Simulation summary

1. Si diffusion along the Σ13 (31-40)[0001] symmetric tilt grain boundary in hcp Ru: r2SCAN (remark: this method missed its lab check) relative energy of substitutional Si, referenced to the most stable Si state there 0.00 eV, substitutional silicon–ruthenium vacancy pair energy relative to the most stable silicon state there 1.13 eV, excess energy of interstitial or interstitialcy Si over the most favorable Si state there 1.32 eV